First-principles data

At the RPBE level, Cu diffusion along the Rh(111)/Ti-terminated TiN(111) coincidence interface (16:13 heterointerface supercell, azimuthal angle 13.9°, misfit strain of -0.4% and -0.4% accommodated in TiN) (remark: the same calculation in r2SCAN missed its lab check; an idealized interface) shows an energy of Cu in the substitutional position above its ground-state configuration there of 0.00 eV.
According to RPBE, Cu transport along the Σ11 (113)/[1-10] symmetric tilt grain boundary in face-centred cubic Rh (remark: the same calculation in r2SCAN missed its lab check) has an energy of Cu in the substitutional position above its ground-state configuration there of 0.00 eV, a relative energy of the substitutional Cu–vacancy pair on Rh sites, referenced to the most stable Cu state there of 1.39 eV and a ΔE of the Cu interstitial or interstitialcy vs. the most stable Cu configuration there of 2.54 eV.
At the GGA-PBEsol level, Cu diffusion along the coincidence interface of Ru(0001) with Ta-terminated WC-type TaN(0001) (16:13 heterointerface supercell, azimuthal angle 13.9°, misfit strain of 2.2% and 2.2% accommodated in TaN) (remark: the same calculation in r2SCAN missed its lab check; an idealized interface) shows an energy of Cu in the substitutional position above its ground-state configuration there of 0.00 eV.